Simulation summary

dissociation of adsorbed CCHCHC into 2 adsorbed CHC on Ru(10-11) by r2SCAN+rVV10//rev-vdW-DF2 (remark: not checked against measurements) → ΔE_rxn (species adsorbed separately) 0.11 eV